Computed values

ionization equilibrium [Co(OH)(H2O)5]⁺ ⇌ H⁺ + [Co(OH)2(H2O)4] in aqueous media by r²SCAN-D4/SMD//B3LYP-D4 with 12 explicit outer waters (remark: the same calculation in ωB97M-V/SMD missed its lab check; the method's mean absolute error on like measurements is 2.6 log units) => pK_a at 25 °C 7.6
reaction [NbOCl(OH)2(H2O)2](aq) ⇌ [NbOCl(OH)3(H2O)]⁻(aq) + H⁺(aq) by ωB97M-V/SMD//B3LYP-D4 with 12 explicit outer waters plus a DLPNO-CCSD(T) correction found without them (remark: the same calculation in ωB97M-V/SMD missed its lab check; the method's mean absolute error on like measurements is 1.9 log units) => pK_a at 25 °C 3.2
solution equilibrium C2H2O4 ⇄ C2HO4⁻ + H⁺ (solvent: water), ligand, in any protonation state: oxalate by PBE0-D3(BJ)/SMD//B3LYP-D4 with no outer waters and a literature proton hydration energy (remark: the same calculation in ωB97M-V/SMD missed its lab check; the method's mean absolute error on like measurements is 3.8 log units) => pK_a at 25 °C 0.2
ionization equilibrium [Rh(OH)2(H2O)4]⁺ ⇌ H⁺ + [Rh(OH)3(H2O)3] in aqueous media by ωB97M-V/SMD//B3LYP-D4 with 12 explicit outer waters (remark: this method missed its lab check; the method's mean absolute error on like measurements is 1.6 log units) => pK_a at 25 °C 5.2, standard reaction free energy ΔG° at 25 °C 29.8 kJ mol⁻¹
reaction [Ti(H3SiO4)(OH)(H2O)4]²⁺ ⇌ [Ti(H3SiO4)(OH)2(H2O)3]⁺ + H⁺ in aqueous solution, ligand, in any protonation state: silicate by PBE0-D3(BJ)/SMD//B3LYP-D4 with no outer waters and a literature proton hydration energy (remark: the same calculation in ωB97M-V/SMD missed its lab check; the method's mean absolute error on like measurements is 4.1 log units) => pK_a at 25 °C -5.2
reaction [Zn(C2O4)(H2O)4](aq) ⇌ [Zn(C2O4)(OH)(H2O)2]⁻(aq) + H2O + H⁺(aq), ligand, in any protonation state: oxalate by r²SCAN-D4/SMD//B3LYP-D4 with 12 explicit outer waters (remark: the same calculation in ωB97M-V/SMD missed its lab check; the method's mean absolute error on like measurements is 2.6 log units) => pK_a at 25 °C 7.1
the aqueous equilibrium [Ni(OH)2(H2O)4]⁺ ⇌ [Ni(OH)3(H2O)3] + H⁺ by ωB97M-V/SMD//B3LYP-D4 with 12 explicit outer waters (remark: this method missed its lab check; the method's mean absolute error on like measurements is 1.6 log units) => pK_a at 25 °C 4.3, standard reaction free energy ΔG° at 25 °C 24.6 kJ mol⁻¹
reaction [Au(OH)(H2O)3]²⁺ ⇌ [Au(OH)2(H2O)2]⁺ + H⁺ in aqueous solution by DLPNO-CCSD(T)/CBS//B3LYP-D4 plus ωB97M-V/SMD solvation with no outer waters and a literature proton hydration energy (remark: the same calculation in ωB97M-V/SMD missed its lab check; the method's mean absolute error on like measurements is 4.4 log units) => pK_a at 25 °C -11.4
ionization equilibrium [AuCl2(H2O)2]⁺ ⇌ H⁺ + [AuCl2(OH)(H2O)] in aqueous media by ωB97M-V/SMD//B3LYP-D4 with 12 explicit outer waters (remark: this method missed its lab check; the method's mean absolute error on like measurements is 1.6 log units) => pK_a at 25 °C 0.0, standard reaction free energy ΔG° at 25 °C 0.2 kJ mol⁻¹
the aqueous equilibrium [Sn(OH)5(H2O)]⁻ ⇌ [Sn(OH)6]²⁻ + H⁺ by LC-ωPBE-D3(BJ)/SMD//B3LYP-D4 with no outer waters and a literature proton hydration energy (remark: the same calculation in ωB97M-V/SMD missed its lab check; the method's mean absolute error on like measurements is 4.1 log units) => pK_a at 25 °C 13.0
the aqueous equilibrium [Si(C3H2O4)(C3H3O4)(OH)(H2O)2] ⇌ [Si(C3H2O4)2(OH)(H2O)]⁻ + H2O + H⁺, ligand, in any protonation state: malonate by ωB97M-V/SMD//B3LYP-D4 with 12 explicit outer waters (remark: this method missed its lab check; the method's mean absolute error on like measurements is 1.6 log units) => pK_a at 25 °C -4.7, standard reaction free energy ΔG° at 25 °C -26.8 kJ mol⁻¹
reaction [Pd(NH2OH)(H2O)3]²⁺ ⇌ [Pd(NH2OH)(OH)(H2O)2]⁺ + H⁺ in aqueous solution, ligand, in any protonation state: hydroxylamine by ωB97M-V/C-PCM//B3LYP-D4 with no outer waters and a literature proton hydration energy (remark: the same calculation in ωB97M-V/SMD missed its lab check) => pK_a at 25 °C -8.0